Simulation summary

* monoclinic MoP2 (#12), (001) in-plane biaxial strain of +3%, no out-of-plane cell relaxation: DFT (PBEsol) density of states within about 0.2 eV of the Fermi level 0.287 states/eV per atom, energy relative to the unstrained cell 33.62 meV/atom, mean in-plane stress, positive in tension 11.56 GPa
* Ge2W (I4/mmm): DFT-LDA energy of formation -0.03 eV/atom
* tetragonal Pd2Fe2Cr (#139), under 1.5 GPa pressure: DFT (PBEsol) (remark: doubtful; without LO-TO splitting) top optical phonon 252 cm-1
* monoclinic Sn2Zn2As3Sb (#5), -0.8% equibiaxial strain in (001): HISS volume 26.2 Å³/atom
* rhombohedral In3GaAsBi3 (#160): PET-OMat-S (machine-learned potential) elastic constant C44 12.50 GPa, Poisson's ratio (Hill average) 0.310, longitudinal speed of sound in a polycrystal 2.863 km/s, transverse speed of sound in a polycrystal 1.503 km/s, elastic Debye temperature 151.6 K
* orthorhombic Ir2Mn (#65): DFT-LDA (remark: doubtful) energy of formation -0.11 eV/atom
* Sc3As2Se (Immm): DFT (PBEsol) lowest optical phonon at the zone centre (negative if imaginary) 106.6 cm⁻¹
* hexagonal CuPtTi (#187): hybrid DFT (HSE06) volume 14.4 Å³/atom
* tetragonal HgZnBe2Se4 (#82): SOGGA11-X calculated band gap 4.34 eV
* orthorhombic Ni2TiLa (#38): DFT (PBEsol) bulk modulus 77 GPa
* trigonal CaSrNI (#164), -1% equibiaxial strain in (0001): PBE0+SOC calculated band gap 3.69 eV
* AgPbCl3 (Pm): mBJ calculated band gap 3.71 eV
* monoclinic GaInCdSe2Te2 (#5), -1.2% axial strain in the [001] direction: DFT (r2SCAN) energy relative to the unstrained cell 0.400 meV/atom, uniaxial stress, positive in tension -0.337 GPa
* tetragonal SnCuNi2 (#119): hybrid DFT (HSE06) calculated band gap 0.00 eV
* cubic BiInMg (#216): HSEsol (remark: doubtful: the gap is so narrow that the bands may be crossed or inverted) calculated smallest direct gap 0.033 eV
* Ti3Zn2Al (Cmmm): hybrid DFT (HSE06) density of states within about 0.2 eV of the Fermi level 0.685 states/eV per atom
* tetragonal AgCaPO4 (#82): DFT (PBEsol) lowest optical phonon at the zone centre (negative if imaginary) 64.31 cm⁻¹, mean electronic relative permittivity 2.854, long-wavelength refractive index (mean over directions) 1.690, birefringence (extraordinary less ordinary index) -0.015
* monoclinic SiSn (#8), under 3 GPa pressure: DFT-LDA (remark: without LO-TO splitting) top optical phonon 486 cm-1
* monoclinic Ge2N2O (#9): DFT (r2SCAN) mean electronic relative permittivity 3.993, long-wavelength refractive index (mean over directions) 1.998; vs measured: Ge2N2O (phase not stated): refractive index 1.8 (film, GeO2 layer nitrided by long ammonia anneal)
* orthorhombic PtMo3Nb4 (#47): DFT (PBEsol) lowest optical phonon at the zone centre (negative if imaginary) 92.14 cm⁻¹
* rhombohedral Ga5InBAs7 (#160), under uniaxial strain of +3% in the [0001] direction, other dimensions fixed: r2SCAN+rVV10 energy relative to the unstrained cell 9.839 meV/atom, uniaxial stress, positive in tension 4.676 GPa
* monoclinic Al3Zr6CN2 (#12): hybrid DFT (HSE06) elastic Debye temperature 530.3 K
* AuInS2 (I-42d), on the lattice of AgInS2: TM calculated band gap 0.00 eV
* hexagonal AlZnHf4N2 (#187): DFT (PBEsol) (remark: without LO-TO splitting) top optical phonon 551 cm-1
* trigonal Sn6SiC (#156): DFT (r2SCAN) lowest optical phonon at the zone centre (negative if imaginary) 28.77 cm⁻¹
* trigonal Rh9V2Hf (#164), +0.8% equibiaxial strain in (0001): MACE-MPA-0 (machine-learned potential) energy relative to the unstrained cell 2.821 meV/atom, mean in-plane stress, positive in tension 3.837 GPa
* cubic AlCaNaH6 (#216), using the NaSrAlH6 cell parameters: DFT (PBEsol) lowest optical phonon at the zone centre (negative if imaginary) -404.6 cm⁻¹, mean electronic relative permittivity 4.261, long-wavelength refractive index (mean over directions) 2.064, birefringence (extraordinary less ordinary index) 0.000
* rhombohedral SrBaI2Cl2 (#160): DFT-LDA mean electronic relative permittivity 3.425, long-wavelength refractive index (mean over directions) 1.851, birefringence (extraordinary less ordinary index) -0.007
* trigonal Al2B2P3As (#156), under +3% shear between [0001] and [11-20]: DFT (PBEsol) (remark: without LO-TO splitting) top optical phonon 711 cm-1
* Ta2Al3 (Fdd2): DFT (PBEsol) energy of formation -0.20 eV/atom; vs measured: Ta2Al3 (phase not stated): formation enthalpy -94.6 kJ/mol, or -0.196 eV/atom (298 K, Knudsen effusion mass spectrometry)
* rhombohedral Mg2Zn3STe4 (#160): DFT (PBEsol) mean electron mass 0.12 m_e
* tetragonal Ta2PbO6 (#123), under uniaxial strain of +2.25% in the [001] direction, other dimensions fixed: hybrid DFT (HSE06) calculated smallest direct gap 3.695 eV